First-principles data

r2SCAN gives the (010) facet of Ga2AlP2Sb (space group Imm2) (12.0 Å film) an E_vac − E_CBM of 4.28 eV.
r2SCAN gives the (110) surface of Na3BrI2 (space group I4/mmm) (6.3 Å film) a surface energy of 0.12 J m-2.
r2SCAN gives neutral Al on the In site in MgInAl (space group P4/nmm) (54-atom cell, from the pure elements) a formation energy of 0.35 eV.
r2SCAN gives Nb2Ir2GaSb (space group I-42d) a heat of formation of -0.68 eV per atom.
r2SCAN predicts that a neutral C interstitial in MgCu9In2 (space group C2/m) (36-atom cell) has an average DOS within approximately ±0.4 eV of the Fermi level of 0.326 states/eV per atom.
r2SCAN predicts that the (11-20) facet of CaCu2S2 (space group P-3m1) (7.7 Å film) has an ionization potential (IP) of 3.99 eV.
PBEsol+DMFT gives Mo substituting for Cu (site 1 of 2) in Cu3SbSe4 (space group I-42m) (6.67% Mo) a maximum dynamically screened moment of a d shell in the paramagnetic state of 0.740 μB and a highest instantaneous on-site magnetic moment of the d electrons of 1.874 μB.
PBEsol gives neutral Ge on the Au site (site 2 of 3) in La2Au4AgGe3 (space group P-4m2) (30-atom cell) an average DOS within approximately ±0.4 eV of the Fermi level of 0.398 states/eV per atom.
r2SCAN predicts that Ni3PtS4 (space group Fmmm) has a V/N of 16.4 A^3/atom.
PET-OMAD-S (machine-learned potential) gives Mg2InN (space group P63/mmc) a bulk modulus B of 64 GPa.
HISS gives Zr8C3N2 (space group C2/m) an average DOS within approximately ±0.4 eV of the Fermi level of 0.322 states/eV per atom.
r2SCAN predicts that a neutral Co vacancy (site 1 of 2) in RhCo3Al4 (space group P4/mmm) (32-atom cell, from the pure elements) (remark: doubtful: the cells may be in different spin or electronic states, so their differences needn't come from the stated change) has a formation energy of 1.12 eV.
vdW-DF3-opt1 gives a neutral C interstitial in BaInGe (space group P3m1) (27-atom cell) an average DOS within approximately ±0.4 eV of the Fermi level of 0.413 states/eV per atom.
vdW-DF-cx gives the (110) facet of Mg2ZnS2Se (space group Cmc21) (6.0 Å film) a calculated minimum vertical band gap of 3.156 eV.
HISS predicts that RhPt2Cu2Ni3 (space group C2/m) (remark: doubtful: it includes the strain energy of another functional's geometry) has a mixing energy relative to RhPt2Cu5 and RhPt2Ni5 in the I4/mmm structure of 275.0 meV atom⁻¹.
MACE-MPA-0 (machine-learned potential) predicts that the (100) surface of Rb2NiBr5 (space group I4mm) (11.1 Å film) has a surface energy of 0.08 J m-2.
r2SCAN predicts that S at the N position (site 6 of 8) in ZrTa4Nb3N8 (space group P3m1) (12.5% S) has a cell parameter a of 3.007 angstrom, a lattice parameter c of 23.25 angstrom, an avg. dopant–NN distance (6 neighbors) of 2.568 angstrom and a volume change per atom of 5.657 %.
PBEsol gives BaRuO4F (space group C2/m) a largest atomic spin magnetic moment of 0.404 μB.
r2SCAN gives Cs2Br2ClF3 (space group P3m1) a mixing energy relative to CsBrF2 and CsBrCl2 in the P63/mmc structure of 6.270 meV atom⁻¹.
r²SCAN+SOC gives IrPTe (space group Pca21) a calculated VBM–CBM gap of 0.89 eV.
PBEsol gives the (100) facet of K2S3 (potassium trisulfide) (space group Cmc21) (10.8 Å film) an E_vac − E_CBM of 3.41 eV.
HSE06 predicts that the (11-20) surface of LaAuZnAs2 (space group P3m1) (6.5 Å film) has an ionization potential (IP) of 4.31 eV.
r²SCAN+SOC gives a neutral Ti vacancy (site 3 of 4) in Ti4NbCN4 (space group R3m) (40-atom cell) an average DOS within approximately ±0.4 eV of the Fermi level of 0.351 states/eV per atom.
r2SCAN predicts that Sb at the Cu position in SrCu2B2O6 (space group I4/mcm) (1 in 8) (remark: not the ground state) has a cell parameter a of 8.995 angstrom, a lattice parameter c of 6.758 angstrom, an avg. dopant–NN distance (4 neighbors) of 2.084 angstrom and a volume change per atom of 1.135 %.